With HSE06, we obtain for the V_O–Mg_In complex in bixbyite diindium trioxide (charge +2, spin 1/2, on the In site with 6 O at a mean 2.19 Å, about C1 symmetry, nucleus: In with 5 O at 2.10 to 2.21 Å, 2.61 Å from the atom with the most spin) a quadrupole coupling eQVzz/h of ¹¹⁵In of -135 MHz, a field-gradient asymmetry η of 0.40, a net spin on the atom (in its Voronoi cell) of -0.003 electrons, a net s spin on the atom (in its PAW sphere) of -0.006 electrons, a net p spin on the atom (in its PAW sphere) of -0.005 electrons and a net d spin on the atom (in its PAW sphere) of 0.005 electrons.